* NiCu6Zn (P4/mmm, #123): SevenNet-0 (machine-learned potential) elastic stiffness coefficient c44 50.00 GPa, isotropic Poisson ratio (VRH) 0.384, longitudinal sound speed in the polycrystalline material 4.573 km s⁻¹, isotropic aggregate VS 1.981 km s⁻¹, Debye characteristic temperature from elastic data 291.7 K
* SrZnGe2O6 (R-3, #148): MACE-MPA-0 (machine-learned potential) elastic stiffness coefficient c44 24.99 GPa, isotropic Poisson ratio (VRH) 0.307, longitudinal sound speed in the polycrystalline material 5.943 km s⁻¹, isotropic aggregate VS 3.134 km s⁻¹, Debye characteristic temperature from elastic data 436.2 K
* Pt3PdCo4 (P4mm, #99): EAM (force field) elastic stiffness coefficient c44 96.50 GPa, isotropic Poisson ratio (VRH) 0.368, longitudinal sound speed in the polycrystalline material 4.551 km s⁻¹, isotropic aggregate VS 2.080 km s⁻¹, Debye characteristic temperature from elastic data 297.4 K
* Cr4BC (P4/mbm, #127): PET-OMat-S (machine-learned potential) elastic stiffness coefficient c44 169.2 GPa, isotropic Poisson ratio (VRH) 0.251, longitudinal sound speed in the polycrystalline material 8.609 km s⁻¹, isotropic aggregate VS 4.965 km s⁻¹, Debye characteristic temperature from elastic data 785.0 K